| Compound | Case | Theory | Remark | Result |
|---|---|---|---|---|
| neutral O atom interacting with a neutral Nb atom in vacuum | ΔE = E_pair − ΣE_atom, lowest electronic state identified | scalar-relativistic LDA | not checked against measurements | interaction energy at a separation of 0.45 Å 903.5 eV; interaction energy at a separation of 0.5 Å 671.0 eV; interaction energy at a separation of 0.6 Å 380.3 eV; interaction energy at a separation of 0.7 Å 212.3 eV; interaction energy at a separation of 0.8 Å 116.1 eV; interaction energy at a separation of 0.9 Å 62.19 eV |
| an isolated pair of neutral K and In atoms | lowest electronic state found, relative to the separate atoms | scalar-relativistic Hartree-Fock | not checked against measurements | interaction energy at a separation of 0.25 Å 9699.9 eV; interaction energy at a separation of 0.3 Å 6471.6 eV; interaction energy at a separation of 0.35 Å 4368.8 eV; interaction energy at a separation of 0.4 Å 3070.4 eV; interaction energy at a separation of 0.45 Å 2229.8 eV; interaction energy at a separation of 0.5 Å 1664.2 eV |
| neutral S atom interacting with a neutral Pb atom in vacuum | ΔE = E_pair − ΣE_atom, lowest electronic state identified | scalar-relativistic PBE0 | not checked against measurements; lacks spin-orbit coupling, which matters here | interaction energy at a separation of 1 Å 154.3 eV; interaction energy at a separation of 1.1 Å 100.5 eV; interaction energy at a separation of 1.2 Å 66.00 eV; interaction energy at a separation of 1.3 Å 42.96 eV; interaction energy at a separation of 1.4 Å 27.19 eV; interaction energy at a separation of 1.5 Å 16.27 eV |
| neutral Te atom interacting with a neutral Re atom in vacuum | ΔE = E_pair − ΣE_atom, lowest electronic state identified | scalar-relativistic LDA | not checked against measurements | interaction energy at a separation of 0.4 Å 8414.8 eV; interaction energy at a separation of 0.45 Å 5825.5 eV; interaction energy at a separation of 0.5 Å 4167.9 eV; interaction energy at a separation of 0.6 Å 2288.8 eV; interaction energy at a separation of 0.7 Å 1310.3 eV; interaction energy at a separation of 0.8 Å 773.3 eV |
| neutral Kr atom interacting with a neutral Cd atom in vacuum | ΔE = E_pair − ΣE_atom, lowest electronic state identified | scalar-relativistic r2SCAN | not checked against measurements | interaction energy at a separation of 0.3 Å 10348.1 eV; interaction energy at a separation of 0.35 Å 7022.9 eV; interaction energy at a separation of 0.4 Å 4981.4 eV; interaction energy at a separation of 0.45 Å 3507.2 eV; interaction energy at a separation of 0.5 Å 2529.9 eV; interaction energy at a separation of 0.6 Å 1430.6 eV |
| neutral Rb atom interacting with a neutral Mo atom in vacuum | ΔE = E_pair − ΣE_atom, lowest electronic state identified | scalar-relativistic r2SCAN | not checked against measurements | interaction energy at a separation of 0.8 Å 481.7 eV; interaction energy at a separation of 0.9 Å 309.3 eV; interaction energy at a separation of 1 Å 199.8 eV; interaction energy at a separation of 1.1 Å 130.6 eV; interaction energy at a separation of 1.2 Å 86.34 eV; interaction energy at a separation of 1.3 Å 57.45 eV |
| an isolated pair of neutral Na and Ru atoms | lowest electronic state found, relative to the separate atoms | scalar-relativistic Hartree-Fock | not checked against measurements | interaction energy at a separation of 1.8 Å 4.060 eV; interaction energy at a separation of 2 Å 2.072 eV; interaction energy at a separation of 2.2 Å 1.045 eV; interaction energy at a separation of 2.4 Å 0.429 eV |
| neutral Co atom interacting with a neutral Sr atom in vacuum | ΔE = E_pair − ΣE_atom, lowest electronic state identified | scalar-relativistic PBE0 | not checked against measurements | interaction energy at a separation of 0.6 Å 929.1 eV; interaction energy at a separation of 0.7 Å 533.4 eV; interaction energy at a separation of 0.8 Å 297.9 eV; interaction energy at a separation of 0.9 Å 171.8 eV; interaction energy at a separation of 1 Å 102.2 eV; interaction energy at a separation of 1.1 Å 62.05 eV |
| neutral B atom interacting with a neutral Mo atom in vacuum | ΔE = E_pair − ΣE_atom, lowest electronic state identified | scalar-relativistic ωB97M-V | not checked against measurements | interaction energy at a separation of 0.4 Å 864.7 eV; interaction energy at a separation of 0.45 Å 624.3 eV; interaction energy at a separation of 0.5 Å 462.2 eV; interaction energy at a separation of 0.6 Å 267.8 eV; interaction energy at a separation of 0.7 Å 159.7 eV; interaction energy at a separation of 0.8 Å 94.88 eV |
| neutral H atom interacting with a neutral Ni atom in vacuum | ΔE = E_pair − ΣE_atom, lowest electronic state identified | scalar-relativistic ωB97M-V | not checked against measurements | interaction energy at a separation of 0.6 Å 30.09 eV; interaction energy at a separation of 0.7 Å 16.03 eV; interaction energy at a separation of 0.8 Å 8.078 eV; interaction energy at a separation of 0.9 Å 3.343 eV; interaction energy at a separation of 1 Å 0.486 eV; interaction energy at a separation of 1.1 Å -1.217 eV |
| neutral Ca atom interacting with a neutral Ru atom in vacuum | ΔE = E_pair − ΣE_atom, lowest electronic state identified | scalar-relativistic r2SCAN | not checked against measurements | interaction energy at a separation of 0.6 Å 883.4 eV; interaction energy at a separation of 0.7 Å 522.9 eV; interaction energy at a separation of 0.8 Å 303.0 eV; interaction energy at a separation of 0.9 Å 178.2 eV; interaction energy at a separation of 1 Å 107.4 eV; interaction energy at a separation of 1.1 Å 65.61 eV |
| an isolated pair of neutral Ar and La atoms | lowest electronic state found, relative to the separate atoms | scalar-relativistic MP2 | not checked against measurements | interaction energy at a separation of 2.8 Å 0.457 eV; interaction energy at a separation of 3 Å 0.312 eV; interaction energy at a separation of 3.25 Å 0.230 eV; interaction energy at a separation of 3.5 Å 0.184 eV |
| neutral Be atom interacting with a neutral Se atom in vacuum | ΔE = E_pair − ΣE_atom, lowest electronic state identified | scalar-relativistic PBE0 | not checked against measurements | interaction energy at a separation of 0.35 Å 812.8 eV; interaction energy at a separation of 0.4 Å 593.6 eV; interaction energy at a separation of 0.45 Å 434.8 eV; interaction energy at a separation of 0.5 Å 320.0 eV; interaction energy at a separation of 0.6 Å 180.0 eV; interaction energy at a separation of 0.7 Å 107.6 eV |
| neutral Li atom interacting with a neutral Se atom in vacuum | ΔE = E_pair − ΣE_atom, lowest electronic state identified | scalar-relativistic PBE0 | not checked against measurements | interaction energy at a separation of 1.4 Å 3.533 eV; interaction energy at a separation of 1.5 Å 1.535 eV; interaction energy at a separation of 1.6 Å 0.143 eV; interaction energy at a separation of 1.8 Å -1.618 eV; interaction energy at a separation of 2 Å -2.561 eV |
| neutral W atom interacting with a neutral Hg atom in vacuum | ΔE = E_pair − ΣE_atom, lowest electronic state identified | scalar-relativistic Hartree-Fock | not checked against measurements | interaction energy at a separation of 1 Å 331.1 eV; interaction energy at a separation of 1.1 Å 210.0 eV |
| neutral W atom interacting with a neutral Os atom in vacuum | ΔE = E_pair − ΣE_atom, lowest electronic state identified | scalar-relativistic r2SCAN | not checked against measurements | interaction energy at a separation of 0.45 Å 7418.3 eV; interaction energy at a separation of 0.5 Å 5215.3 eV; interaction energy at a separation of 0.6 Å 2629.2 eV; interaction energy at a separation of 0.7 Å 1423.7 eV; interaction energy at a separation of 0.8 Å 805.1 eV; interaction energy at a separation of 0.9 Å 466.7 eV |